DFT results

| compound | space group | system | theory | remark | CBM depth below vacuum [eV] |
|---|---|---|---|---|---|
| InGeSbO6 | P42nm | (110) surface, ending in 2 O over O, from the bulk band edges | DFT-HSE06 | - | 6.33 |
| Sr4SnSe5 | I4, No. 79 | (110) facet, SrSe-terminated, with SrSe, SrSe and SrSe beneath, from the bulk band edges | DFT-HSE06 | - | 1.82 |
| Mn2TiO6 | P-31m, No. 162 | (10-11) facet, O-terminated, with O and Mn beneath, from the bulk band edges | DFT-HSE06 | - | 5.44 |
| olivine LiMgAsO4 | - | (100) facet, Mg-terminated, with 2 O beneath, from the bulk band edges | DFT-HSE06 | - | 1.44 |
| CsBrF | I4/mmm, No. 139 | (001) facet, F-terminated, with Cs beneath, from the bulk band edges | r²SCAN+rVV10 | - | 2.57 |
| Y2MnS4 | Cmc21 | (100) surface, ending in Y2MnS4 over Y2MnS4, from the bulk band edges | DFT-r2SCAN | - | 4.25 |
| BiAuOTe | P4/nmm, No. 129 | (102) facet, AuO-terminated, with Te beneath, from the bulk band edges | DFT-r2SCAN | - | 4.33 |
| Rb4CdBr6 | R-3c, No. 167 | (01-12) facet, Br-terminated, with Rb beneath, from the bulk band edges | DFT-HSE06 | - | 3.25 |
| Ni3Sb4O6F6 | I-43m, No. 217 | (100) facet, terminated by a half-occupied layer of O2F2, with 2 Sb beneath, from the bulk band edges | DFT-HSE06 | - | 3.36 |
| TlBe2(BO3)F2 | R32, No. 155 | (0001) facet, terminated by a half-occupied layer of Tl, with F beneath, from the bulk band edges | DFT-HSE06 | - | 0.99 |
| Sr6Co(CN2)2N3 | P21212 | (110) surface, ending in 2 Sr over N, from the bulk band edges | DFT-HSE06 | The ionisation energy lies outside the usual range, so it may be wrong | 1.61 |
| Cu2MgSiS4 | I-42m, No. 121 | (103) facet, S-terminated, with Si beneath, from the bulk band edges | DFT-HSE06 | - | 3.16 |